Computed values

When InFe3O6 (R3) (-1.5% biaxial strain in the (0001) plane) is calculated with GGA-PBEsol, the largest local magnetic moment (spin contribution) is 3.719 μ_B and the mean biaxial stress (tension positive) is -5.194 GPa.